Crystal, Space group, System, Theory, Remark, Result
Ni₁₃Co₈B₆Sb₂, Fm-3m, (111) face, "PET-MAD, on structures that it relaxed and DFT didn't", "on the Co side of (111), O next to Co, H to B and Co", "E_a(H₂O(g) dissociative adsorption, MLIP//MLIP) 0.04 eV; ΔE‡(H₂O* dissociation, MLIP//MLIP) 0.95 eV; transition-state energy for H₂O dissociation (MLIP energies and geometries) 0.04 eV; MLIP energy of adjacent coadsorbed H₂O fragments (MLIP-relaxed structures) -0.50 eV"
Hg₂Ta₃Sc₂C₄, P-3m1, (0001) face, "PET-MAD, on structures that it relaxed and DFT didn't", "on (0001), nearest to Hg", "E_a(H₂O(g) dissociative adsorption, MLIP//MLIP) 1.21 eV; ΔE‡(H₂O* dissociation, MLIP//MLIP) 1.45 eV; transition-state energy for H₂O dissociation (MLIP energies and geometries) 1.21 eV"
VTaO₅, P4/n, (100) face, "PET-MAD, on structures that it relaxed and DFT didn't", "on (100), with the saddle 0.98 eV below the gas", "E_a(H₂O(g) dissociative adsorption, MLIP//MLIP) 0.00 eV"
PtIr, C2/m, (31-3) face, "PET-MAD, on structures that it relaxed and DFT didn't", "on (31−3), O next to Ir, H to Pt", "E_a(H₂O(g) dissociative adsorption, MLIP//MLIP) 0.20 eV; ΔE‡(H₂O* dissociation, MLIP//MLIP) 0.72 eV; transition-state energy for H₂O dissociation (MLIP energies and geometries) 0.20 eV; MLIP energy of adjacent coadsorbed H₂O fragments (MLIP-relaxed structures) -0.13 eV"
Mn₂GeO₆, Cmmm, (100) face, "PET-MAD, on structures that it relaxed and DFT didn't", "on (100), with the saddle 0.80 eV below the gas", "E_a(H₂O(g) dissociative adsorption, MLIP//MLIP) 0.00 eV"
PtNi, Fd-3m, (111) face, "PET-MAD, on structures that it relaxed and DFT didn't", "on the Ni3Pt side of (111), O next to Ni, H to Pt", "E_a(H₂O(g) dissociative adsorption, MLIP//MLIP) 0.05 eV; ΔE‡(H₂O* dissociation, MLIP//MLIP) 0.69 eV; transition-state energy for H₂O dissociation (MLIP energies and geometries) 0.05 eV; MLIP energy of adjacent coadsorbed H₂O fragments (MLIP-relaxed structures) -1.01 eV"
pentavanadium octasulfide (V₅S₈), C2/m, (100) face, "PET-MAD, on structures that it relaxed and DFT didn't", "on the first side of (100), O next to V, H to S", "E_a(H₂O(g) dissociative adsorption, MLIP//MLIP) 0.67 eV; ΔE‡(H₂O* dissociation, MLIP//MLIP) 1.20 eV; transition-state energy for H₂O dissociation (MLIP energies and geometries) 0.67 eV; MLIP energy of adjacent coadsorbed H₂O fragments (MLIP-relaxed structures) 0.30 eV"
Sn₃Pb₅La₂, Cmmm, (010) face, "PET-MAD, on structures that it relaxed and DFT didn't", "on (010), next to Pb", "E_a(H₂O(g) dissociative adsorption, MLIP//MLIP) 1.32 eV; ΔE‡(H₂O* dissociation, MLIP//MLIP) 1.53 eV; transition-state energy for H₂O dissociation (MLIP energies and geometries) 1.32 eV; MLIP energy of adjacent coadsorbed H₂O fragments (MLIP-relaxed structures) 0.89 eV"
Co3Ni, P63/mmc, (0001) surface, "PET-MAD, on structures that it relaxed and DFT didn't", "on (0001), next to Co", "E_a(H₂O(g) dissociative adsorption, MLIP//MLIP) 0.04 eV; ΔE‡(H₂O* dissociation, MLIP//MLIP) 0.59 eV; transition-state energy for H₂O dissociation (MLIP energies and geometries) 0.04 eV; MLIP energy of adjacent coadsorbed H₂O fragments (MLIP-relaxed structures) -1.55 eV"
TiV5W3Ag, P4/nmm, (001) surface, "PET-MAD, on structures that it relaxed and DFT didn't", "on (001), next to Ag", "E_a(H₂O(g) dissociative adsorption, MLIP//MLIP) 0.86 eV; ΔE‡(H₂O* dissociation, MLIP//MLIP) 1.24 eV; transition-state energy for H₂O dissociation (MLIP energies and geometries) 0.86 eV"